First-principles data

CsSbO2 in C2/c, (001) surface, 4.7 Å film; PBEsol; mean distance to the nearest neighbour 2.167 Å; distance between the film's outermost nuclei 2.967 Å; shortest distance between two atoms 1.891 Å
TaMoS2Se2 in R3m, Cl substituting for Se (next to 3 Mo), 1 in 8; PBE+D3(BJ); substitution energy 0.35 eV
C₇Hf₆Zr in R3̄m, no. 166; PW91; density of states within about 0.4 eV of the Fermi level 0.152 states/eV per atom
L12 AlCu₃ in Pm3̄m, no. 221; PBE; lattice constant a 3.698 Å; density 7.144 g/cm³; mean distance to the nearest neighbour 2.615 Å; shortest distance between two atoms 2.615 Å